First-principles data

According to optB88-vdW//rev-vdW-DF2, the reaction Ni(Me-amd)2* → Ni(Me-amd)* + Me-amd* on Al/Ni-terminated NiAl(110) (Me-amd: N,N'-dimethylacetamidinate) (remark: the same calculation in rev-vdW-DF2 missed its lab check; the saddle has no imaginary mode on a rigid slab) has an activation barrier from the adsorbed reactant of 0.39 eV and an energy of the transition state relative to the gas-phase reactant of -3.12 eV.

At the ωB97M-V//PBE0-D3(BJ) level, the gas-phase reaction S(NEtMe)2 → SH(NEtMe) + MeN=CHMe (remark: not checked against measurements) shows a reaction enthalpy at 298 K of 38.0 kJ/mol, a Gibbs energy of reaction at 298 K and 1 bar of -16 kJ/mol, a Gibbs energy of reaction at 500 K and 1 bar of -56 kJ/mol and a Gibbs energy of reaction at 700 K and 1 bar of -95 kJ/mol.

At the ωB97M-V//PBE0-D3(BJ) level, the gas-phase reaction CuCp(py) → CuCp + pyridine (py: pyridine) (remark: this method missed its lab check; unsure, as CCSD(T) disagrees) shows a bond dissociation enthalpy at 298 K of 147.7 kJ/mol, a Gibbs energy of reaction at 298 K and 1 bar of 110 kJ/mol, a Gibbs energy of reaction at 500 K and 1 bar of 81 kJ/mol and a Gibbs energy of reaction at 700 K and 1 bar of 52 kJ/mol.

According to CCSD(T)//ωB97X-D3(BJ), the gas-phase dissociative ionization e⁻ + AsH2(NHtBu) → AsH(NHtBu)⁺ + H + 2 e⁻ (remark: not checked against measurements) has a thermochemical threshold energy at 0 K of 9.53 eV.

At the DD-r2SCAN level, the N<sub>O</sub>–F<sub>i</sub> pair in alpha-quartz SiO<sub>2</sub> (lowest-energy configuration for each charge state) (remark: the supercell may bias an open shell's anisotropy; not checked against measurements) shows a slope of the formation energy with tensile biaxial strain in the (001) plane (charge +1, Fermi level at the valence band top) of -32 meV/%, a slope of the formation energy with tensile strain under uniaxial stress along [100] (charge +1, Fermi level at the valence band top, minimum over orientations) of -23 meV/% and a slope of the formation energy with tensile strain under uniaxial stress along [100] (charge +1, Fermi level at the valence band top, maximum over orientations) of -2 meV/%.

According to r2SCAN+rVV10, a short-circuited metal-ferroelectric-metal capacitor with (001)-oriented Pca21 Hf<sub>0.5</sub>Zr<sub>0.5</sub>O<sub>2</sub> and RuAl(110) electrodes (8-cation-layer film, cation-ordered, RuAl electrodes (CsCl structure) strained to the film's lattice, monodomain, sharp interfaces, polarization referenced to the cubic fluorite phase) (remark: this method missed its lab check; includes any change in the interface's bonding) has a change in the electron barrier on polarization switching (pointing away from the electrode minus toward it) of 0.14 eV, a change in the electron barrier on polarization switching (pointing away from the electrode minus toward it, scaled to a thick film) of 0.14 eV and an effective screening length of 0.011 Å.

At the r2SCAN+rVV10 level, a substrate-free TiO<sub>2</sub> film (tetragonal rutile, P42/mnm) with (001) orientation and 7 layers of cations (zero adsorbate coverage) (remark: not checked against measurements) shows a mean cation Bader charge in cation layer 1 (counted from the surface, mean of both faces) of 2.22 e, a mean cation Bader charge in cation layer 2 (counted from the surface, mean of both faces) of 2.34 e, a mean cation Bader charge in cation layer 3 (counted from the surface, mean of both faces) of 2.32 e and a mean cation Bader charge in cation layer 4 (counted from the surface, mean of both faces) of 2.34 e.

At the r2SCAN+rVV10 level, the reaction Ag* + Cl* + Hacac(g) → Ag vacancy + Ag(acac)(g) + HCl(g) at a top Ag atom (originally bonded to 4 Cl) on AgCl(100) (1.81 nm² cell) (remark: this method missed its lab check on which materials etch; the whole slab distorted, so it may not be the real surface) shows an overall reaction energy per atom removed of 3.74 eV.

At the HSE06 on r2SCAN geometries level, an In atom (bonded to 6 O; 2.69 Å from the defect) (the higher in coupling of 2 such) at interstitial H (charge +1; as a hydroxyl; nearest metals Zn at 2.2 Å, Ga at 2.5 Å, In at 2.7 Å, In at 2.7 Å and In at 2.7 Å) in non-crystalline In–Ga–Zn oxide with [In]:[Ga]:[Zn] = 5:1:3 (remark: such values missed their lab check, which had only other elements; a learned potential made the glass; the structure isn't a minimum in HSE06) shows a quadrupole coupling C_Q of ¹¹⁵In of 237 MHz.

At the LC-ωPBE-D3(BJ)/SMD//B3LYP-D4 with no outer waters level, the aqueous conversion of [Al(HP2O7)(OH)(H2O)3]⁻ (octahedral, singlet, ligand bound by 2 phosphoryl O, protonated at phosphoryl O) to [Al(H2P2O7)(OH)2(H2O)2]⁻ (octahedral, singlet, ligand bound by 2 phosphoryl O, protonated at phosphoryl O ×2) (balanced by liquid water; ligand, in any protonation state: pyrophosphate) (remark: not checked against measurements) shows a standard Gibbs energy change at 25 °C of 6.7 kJ/mol.

At the r2SCAN+rVV10 level, a single Ag adatom on bare TiC(100) (unreacted with the surface) (remark: this method missed its lab check) shows a binding energy against the free atom (positive if bound) of 1.82 eV.

According to CCSD(T)//ωB97X-D3(BJ), LaO(g) + e⁻ → La(g) + O⁻(g) (remark: not checked against measurements; includes a large, rough spin-orbit shift; spin-contaminated; an atom's spin-orbit lowering may be too small) has a thermochemical threshold energy at 0 K of 6.53 eV.

According to HSE06 on r2SCAN geometries, an In atom (neighbours O at 2.07, 2.10, 2.12, 2.25 and 2.29 Å; nearest metal Ga at 2.92 Å; 3.22 Å from the defect) at interstitial H (charge 0; as H on metal; nearest metals In at 2.3 Å, Ga at 3.1 Å, In at 3.1 Å, Zn at 3.2 Å and In at 3.2 Å) in amorphous InGaZnO<sub>4</sub> with a low mass density of 5.24 g cm⁻³ (remark: a learned potential made the glass; this method's Ga and In couplings were 30 to 70% too small in two measured radicals; the isotropic part lacks core polarization; this form is never the stable one in HSE06) has an isotropic ¹¹⁵In hyperfine coupling of -17.3 MHz, a principal ¹¹⁵In hyperfine value (smallest in size) of -17.0 MHz, a principal ¹¹⁵In hyperfine value (middle in size) of -17.3 MHz and a principal ¹¹⁵In hyperfine value (largest in size) of -17.8 MHz.

According to DFT-r2SCAN, InAs:Si (F-43m, N_Si = 5.6×10²⁰ cm⁻³, 3.12% of In sites) (periodic dopant array, charge state q = 0, cell fixed to the undoped r2SCAN+rVV10 lattice, no SOC) (remark: not checked against measurements; the sampled k-points may miss some valleys) has a Fermi level above the conduction band edge (undoped host with as many electrons in jellium) of 1.312 eV.

According to r2SCAN+rVV10, the reaction CoCp(CO)2 → Co(C5H5)(CO)* + CO* (dissociative adsorption) on bare W(110) (1.13 nm² cell) (remark: not checked against measurements) has an adsorption energy before reaction (negative if bound) of -4.69 eV, a reaction energy (from the separated reactants to the product) of -4.98 eV and a reaction energy (from the separated reactants to the product, at the best site found) of -5.42 eV.

According to DFT-HSE06, the V<sub>O</sub>–H<sub>i</sub> pair in hafnon (HfSiO<sub>4</sub>) (charge -2, spin 1/2, about C1 symmetry, nucleus: Hf with 1 H at 1.86 Å and 6 O at 2.20 to 2.64 Å, with the most spin) has a net spin on the atom (in its Voronoi cell) of 0.354 electrons, a net s spin on the atom (in its PAW sphere) of 0.001 electrons, a net p spin on the atom (in its PAW sphere) of 0.005 electrons and a net d spin on the atom (in its PAW sphere) of 0.305 electrons.

According to PBEsol on HSE06 geometries, the mean line of the regular Si atoms inside the 4H-SiC in a stack of SiO2 on the polar faces of 4H-SiC (model 2) (remark: one small model of the interface; the frozen core made Si's shifts 12% too large in test molecules) has a standard deviation over atoms of the initial-state Si 2p shift of 0.13 eV.

At the RPBE//rev-vdW-DF2 level, the dissociation step *CH<sub>3</sub>C(O)<sub>2</sub>CHC(CH<sub>3</sub>)O → *CH<sub>3</sub>C(CH)O + *CH<sub>3</sub>C(O)O on the (111) facet of Ni shows an activation barrier from the adsorbed reactant of 0.18 eV.

According to r2SCAN+rVV10, Si(nPr)Cl3 adsorbed on Si(100)-(2×1), with one Cl on each dimer atom (coverage 0.85 per nm², intact) has a net Bader charge on the adsorbate of 0.01 e and a vacuum level shift on adsorption of 0.19 eV.

At the ωB97M-V//ωB97X-D3(BJ) level, gaseous HOF (name: hypofluorous acid) (remark: not checked against measurements) shows a vertical ionization energy of 12.87 eV, an adiabatic ionization energy of 12.52 eV, an adiabatic electron affinity (the anion is in loosely held pieces) of 2.76 eV and an anion vertical detachment energy (the anion is in loosely held pieces) of 4.85 eV.

At the DFT-r2SCAN level, Sn on Al's site in TiAlN2 (space group I41/amd) (an ordered alloy) shows a Bader charge of Sn of 2.25 e, a magnetic moment of Sn of 0.0 μB, a relaxation volume of 8.8 Å³ and a shortest Sn-N distance of 2.07 Å.

According to CCSD(T)//ωB97X-D3(BJ), the gas-phase protolysis MoO2Br2 + N2H4 → MoO2(NH2NH)Br + HBr (remark: the same calculation in ωB97M-V missed its lab check on activation energies; its basis overbinds saddles with such heavy atoms, so the barrier is probably too low) has a transition-state enthalpy at 298 K (relative to the separated reactants, singlet path, step 2 of 2) of 2.6 kJ/mol.

At the DFT (LDA) level, orthorhombic Pca2_1 Hf<sub>0.5</sub>Zr<sub>0.5</sub>O<sub>2</sub> with Y and Ga on 6.25% and 6.25% of the cation sites and compensating V_O on 3.12% of the O sites (σ = 0, single SQS configuration, Hf<sub>14</sub>Zr<sub>14</sub>Y<sub>2</sub>Ga<sub>2</sub>O<sub>62</sub>) shows a mean static permittivity (at fixed strain) of 26.1, a static permittivity along the long axis a (at fixed strain) of 19.8, a static permittivity along b (at fixed strain) of 23.5 and a static permittivity along the polar axis c (at fixed strain) of 35.0.

According to transition-state theory on r2SCAN+rVV10, tricarbonyl(trimethylenemethane)ruthenium adsorbed on bare Mo(110) slab (in-plane cell area 1.12 nm², pressure of the gas 10 Pa) (remark: the adsorbed molecule has a nearly broken bond) has a log10 of the equilibrium fractional coverage by the intact molecule, ignoring reactions (250 °C) of 0.0.

According to HISS, a Si dangling bond (backed by two Ge and one O) with added Cl near the interface of HfO2/SiO2 on Si0.75Ge0.25(001) strained to Si (0.4 Å into Si<sub>0.75</sub>Ge<sub>0.25</sub> from interface 4, the lower-side (001) Si<sub>0.75</sub>Ge<sub>0.25</sub>–SiO<sub>2</sub> interface) (remark: one site in one model; the site was built around H, so may be tight; a lower structure may be missing; not checked against measurements) has a binding energy (positive if bound) relative to a free Cl atom (charge 0 before and after) of 4.40 eV, a binding energy (positive if bound) relative to a free Cl atom (Fermi level at the VBM of Si0.75Ge0.25) of 4.34 eV, a binding energy (positive if bound) relative to a free Cl atom (Fermi level at mid-gap of Si0.75Ge0.25) of 4.40 eV and a binding energy (positive if bound) relative to a free Cl atom (Fermi level at the CBM of Si0.75Ge0.25) of 4.27 eV.

According to LAK + Boltzmann transport with a constant mean free path, BaCu6As2 (space group P4/mmm) (r2SCAN structure) (remark: the same calculation in r2SCAN missed its lab check) has an apparent carrier density from the size of the mean Hall coefficient at 295 K of 1.84 ×10²² cm⁻³ and a Hall mobility at 295 K per nm of mean free path of 1.87 cm²/(V s).

At the RPBE ΔSCF on r2SCAN+rVV10 geometries level, a C atom (bonded to 3 H and C; one of 2 alike) of gaseous 1-isopropylcyclopentadiene (iPrCpH) (isolated-molecule calculation) shows a core-level C 1s binding energy (from the vacuum level, calibrated to one measured line) of 290.29 eV and a core-level C 1s binding-energy shift (relative to C bonded to 4 H in gaseous CH4) of -0.55 eV.

According to ωB97M-V//ωB97X-D3(BJ), SiHClI⁺ formation from gaseous SiH<sub>2</sub>ClI⁺ by neutral loss of H (remark: not checked against measurements) has a dissociation energy at 0 K of 1.64 eV.

At the ωB97M-V//ωB97X-D3(BJ) level, gaseous ZrCp(NMe2)3 (name: (cyclopentadienyl)tris(dimethylamido)zirconium) (remark: not checked against measurements; the ion is at best metastable) shows an adiabatic electron affinity of -0.18 eV and an anion vertical detachment energy of 0.39 eV.

According to PBEsol ΔSCF on r2SCAN+rVV10 geometries, a C atom (in C2H6N; bonded to 3 H and N; one of 2 alike) of the adsorbed product of the step SiMe3(NMe2) → SiMe3* + NMe2* on bare Pd(111) (coverage 0.95 per nm²) (remark: its lab check passed, but had no case like this; the product may have lower forms) has a core-level C 1s binding energy (from the Fermi level, calibrated to one measured line) of 284.81 eV.

According to r2SCAN+rVV10, a shorted capacitor of wurtzite GaN (0001) between N-ended MoN(0001) electrodes (8 cation planes thick, NiAs-type MoN strained to fit the film, abrupt single-domain model, planes counted from the interface that the polarization points away from) (remark: not checked against measurements; an electrode reconstructed) has a density of states at the Fermi level in cation plane 1 of 0.0062 per eV per cation, a density of states at the Fermi level in cation plane 2 of 0.00073 per eV per cation, a density of states at the Fermi level in cation plane 3 of 0.00014 per eV per cation, a density of states at the Fermi level in cation plane 4 of 0.00016 per eV per cation, a density of states at the Fermi level in cation plane 5 of 0.00055 per eV per cation and a density of states at the Fermi level in cation plane 6 of 0.0021 per eV per cation.

According to rev-vdW-DF2, the elementary step SiHCH<sub>2</sub>CHCH<sub>2</sub>* + * → CH<sub>2</sub>CHCH<sub>2</sub>* + SiH* on Si-terminated CoSi<sub>2</sub>(111) has a C-Si distance in the transition state (breaking bond) of 2.68 Å, a magnitude of the transition state's imaginary frequency (rigid slab) of 193 cm-1, a net Bader charge on the adsorbate in the transition state of -0.25 e and a zero-point correction to the forward barrier of -0.01 eV.